DFT results

compound & symmetry & method & remark & net magnetic moment [μB/atom] \\
\hline
Ti$_{13}$N$_{16}$ & I$\bar{4}$3m & DFT (r2SCAN) & - & 0.0 \\
Rh$_{2}$Sb & Pnma & DFT (r2SCAN) & - & 0.0 \\
CoFe$_{5}$Ge$_{6}$ & P2/m & DFT (r2SCAN) & - & 0.0 \\
CoTe$_{3}$ & P$\bar{3}$1m & r2SCAN+rVV10 & - & 0.0 \\
Au$_{4}$CuK & Cmmm & DFT (r2SCAN) & - & 0.0 \\
HfVS3 & C2/m & DFT (r2SCAN) & - & 0.0 \\
PaGe & Fm$\bar{3}$m & DFT (r2SCAN) & - & 0.0 \\
SnCrVSb & P3m1 & DFT (r2SCAN) & - & 0.0 \\
CrCo2Pt4 & C2/m & DFT (r2SCAN) & - & 0.3 \\
CuLi & Pm$\bar{3}$m & DFT (r2SCAN) & - & 0.0 \\
Ge5Se4S & Cm & DFT (r2SCAN) & - & 0.0 \\
Bi$_{3}$YO$_{6}$ & R$\bar{3}$ & DFT (r2SCAN) & - & 0.0 \\
IrGe$_{2}$ & Fm$\bar{3}$m & DFT (r2SCAN) & - & 0.0 \\
Cs$_{2}$B$_{6}$H$_{6}$ & Fm$\bar{3}$m & DFT (r2SCAN) & - & 0.0 \\
Au$_{3}$AgPd$_{4}$Ni$_{2}$ & Pmma & r2SCAN+rVV10 & the magnetic order is undecided & 0.0 \\
Ti$_{3}$Ba$_{6}$Te$_{2}$O$_{18}$ & Immm & DFT (r2SCAN) & - & 0.0 \\
Cu$_{4}$BiNa$_{2}$O$_{8}$ & Ibam & DFT (r2SCAN) & - & 0.0 \\
Mo$_{4}$TaZr$_{3}$C$_{8}$ & P6$_{3}$/mmc & DFT (r2SCAN) & - & 0.0 \\
AlPt$_{4}$Ge$_{2}$Si & P2$_{1}$ & DFT (r2SCAN) & - & 0.0 \\
Ba2LaW2N6 & I4/mmm & DFT (r2SCAN) & - & 0.0 \\
TaUC$_{2}$ & Pnma & DFT (r2SCAN) & - & 0.0 \\
Ni2CrTh4N7 & Immm & r2SCAN+rVV10 & - & 0.0 \\
Mn4GeSi3 & R3 & DFT (r2SCAN) & - & 1.0 \\
CaCdGe2N4 & Pc & r2SCAN+rVV10 & - & 0.0 \\